Calculations on a C-on-O substitution (site 3 of 3) in KBa₃Nb₄O₁₂ (space group P4/mmm, #123) (1 out of 24) with r²SCAN (remark: doubtful) yield a substitution energy of 6.00 eV.
With r2SCAN+D3(BJ)-ATM+SOC, we obtain for Bi substituting for Sb in Y2Sb (space group I4/mmm) (1 in 10) a density of states within about 0.4 eV of the Fermi level of 1.004 states/eV per atom.
Calculations on Sn substituting for Sb in Ti6CSb (space group R-3) (1 in 4) with HSE yield a density of states within about 0.4 eV of the Fermi level of 0.420 states/eV per atom.
Calculations on the (100) surface plane of BaMgY₂O₅ (space group Immm, #71) (d_slab = 5.6 Å) with HSE12 yield a calculated smallest direct gap of 3.462 eV.
With HISS, we obtain for a Rh-on-Sc substitution (8-fold site) in Sc₅Si₃ (space group P6₃/mcm, #193) (1 out of 20) a density of states within about 0.4 eV of the Fermi level of 0.425 states/eV per atom.
With MACE-MPA-0 (machine-learned potential), we obtain for the (001) surface of CaPd4P2 (space group P42/mnm) (5.5 Å film) a surface energy of 1.06 J/m².
With HSE06+D3, we obtain for Li₂SeI₆ (space group R3̄, #148) a calculated smallest direct gap of 2.496 eV.
Calculations on the (010) surface plane of yttrium(III) sulfide (Y₂S₃) (space group Pnma, #62) (d_slab = 7.7 Å) with r2SCAN+D3(BJ) yield an electron affinity of 3.70 eV.